Si dangling bond backed by two C and one N near the nitrided SiO<sub>2</sub>/4H-SiC(11-20) interface, 0.6 Å into the 4H-SiC from interface 2, total charge -1, reaction: Si-H → bare Si + H in a nearby bond / r²SCAN (remark: one path at one site in one model; the bonds that change differ from those named; the same calculation in HSE06 missed its lab check) / energy of the transition state relative to the neutral passivated site alone and an electron at the conduction edge of 4H-SiC: 3.09 eV / energy of the final state relative to the neutral passivated site alone and an electron at the conduction edge of 4H-SiC: 2.87 eV
isolated neutral H–Kr diatomic system, lowest electronic state found, relative to the separate atoms / scalar-relativistic Hartree-Fock (remark: not checked against measurements) / pair interaction energy at an interatomic distance of 2 Å: 0.775 eV / pair interaction energy at an interatomic distance of 2.2 Å: 0.462 eV / pair interaction energy at an interatomic distance of 2.4 Å: 0.271 eV / pair interaction energy at an interatomic distance of 2.6 Å: 0.156 eV
4H-SiC(0001), with one H on each top Si atom, after replacing 12.2 H per nm² by F, 0.98 nm² cell / r2SCAN+rVV10 (remark: a rebuilt layer, which a real surface needn't reach; on the hexagonally stacked one of this polytype's two terraces) / q_F from Bader charge analysis, averaged over added F with 1 Si in the first coordination shell: -0.86 e / mean bonded F-Si interatomic distance, added F attached to 1 Si: 1.581 Å
aqueous-phase hydrolysis of the In-N linkage by H₃O⁺ in the InCl₂(H₂O)-NH₂ cluster representing InN, 3 further explicit waters, etchant at 1 mol/L, hydrolysis / ωB97M-V/SMD//B3LYP-D4 (remark: this method missed its lab check; the metal has fewer neighbors than in many solids, so may react far more easily than its film; the metal may hold too few waters; ωB97M-V's barriers on metals are below measured ones) / Gibbs free energy of activation ΔG‡ at 25 °C for the greatest climb from the reactants or any previously reached minimum: 62.2 kJ mol⁻¹ / log10(k_Eyring/s⁻¹) per bond at 25 °C with 1 mol/L etchant: 1.9
amorphous SiO₂ surface carrying 4.1 × 10¹⁴ OH/cm², band of the symmetric Si-Cl stretch of Cl bonded to Si (mixed with the skeletal bend at SiH bonded to two Cl and O; one mode per cell) at the reacting site before the step O-SiHCl2* + H2O → O-SiHCl(OH)* + HCl (earlier: SiHCl3 binds at O-H and loses Cl as HCl), 1.5 nm² cell / GGA-PBEsol (remark: not checked against measurements; one small patch, and a learned potential made the glass; less sure, as it couples to atoms that were held; rough, from few k-points) / in-plane infrared intensity I_x + I_y per cell: 100 km/mol
SiH₃Cl–NiSi(010) adsorption system (nickel/silicon surface termination, Miller indices in the b < a < c setting) / rev-vdW-DF2 (remark: some starts fell apart, so it may be short-lived) / adsorption-induced change in zero-point energy: 0 eV / Bader charge on the adsorbate (net): -0.11 e / adsorption-induced work function change at a coverage of one adsorbate per 1.16 nm²: 0.03 eV / upper end of the adsorbate's harmonic vibrational spectrum: 2171 cm^-1
SnO₂ (tin dioxide) (No. 136), shear displacement by [001] across the (110) plane, between atomic planes 0.75 Å apart / r²SCAN (remark: not checked against measurements) / γ_us (normal relaxation only): 2191 mJ/m² / fraction of the full slip at which the generalized stacking fault energy peaks, relaxed only along the normal: 0.5 / ideal shear strength (atoms relaxed only normal to the slip plane): 23.98 GPa
Si₂H₆* + Cl* → SiH₃SiH₂* + HCl* over Rh(111) at an Cl precoverage of 4.0 per nm², 1.01 nm² cell / rev-vdW-DF2 (remark: this method missed its lab check on clean surfaces' barriers; an adsorbed state may be short-lived; a bond is so stretched that an adsorbate may be little more than its pieces; the path may rise further; only an estimate, as no saddle converged; further bonds break past the saddle; the top lies below the separated reactants or products) / E_TS − E(separately adsorbed products): 2.19 eV
isobutene adsorbed on hydroxylated α-Al2O3(0001), with 15.3 bridging OH per nm², coverage 0.73 per nm², intact / rev-vdW-DF2//r2SCAN+rVV10 (remark: not checked against measurements) / adsorption energy E_ads (negative = exothermic): -0.45 eV
Ag substituting for Mo at the (112)[1-10] symmetric tilt grain boundary in C11b MoSi2, 1.22 solute atoms per nm² / r2SCAN + Landauer transport (remark: this method missed its lab check on pure metals' clean boundaries; may not be converged; sensitive to the cell, as the crystal has few channels) / change in specific resistance relative to the clean grain boundary: -4 fΩ m² / area-specific resistance: 10.8 fΩ m² / average reflection probability R: 58.4 % / ballistic Landauer conductance per unit area: 0.05403 ×10¹⁵ S/m²
gaseous Sn(OtBu)4, name: tetrakis(tert-butoxo)tin / binary-encounter-Bethe (BEB) theory on Hartree-Fock orbitals with an ωB97M-V threshold (remark: not checked against measurements) / total electron-impact ionization cross section at 70 eV: 50.1 Å² / total electron-impact ionization cross section at 100 eV: 49.5 Å² / total electron-impact ionization cross section at 200 eV: 40.0 Å² / total electron-impact ionization cross section at 500 eV: 23.8 Å² / total electron-impact ionization cross section at 1000 eV: 14.5 Å²
non-crystalline HfO₂ with 6.7 surface OH groups per square nanometer, reaction O-H* + Zr(NMe2)4 → O-Zr(NMe2)3* + HNMe2 (Zr(NMe2)4 = tetrakis(dimethylamido)zirconium), 1.19 nm² cell, gas at 10 Pa / transition-state theory on HSE06-D3(BJ)//r2SCAN+rVV10 (remark: r2SCAN+rVV10 missed its lab check on sticking probabilities; an upper limit; no saddle was found; one patch of a glass that a learned potential made; with estimated vibrations) / log10 of the net rate per site in s⁻¹ at 150 °C, ignoring competing reactions: 4.2 / log10 of the net rate per site in s⁻¹ at 250 °C, ignoring competing reactions: 4.1 / log10 of the net rate per site in s⁻¹ at 350 °C, ignoring competing reactions: 4.1 / log10 of the net rate per site in s⁻¹ at 450 °C, ignoring competing reactions: 4.1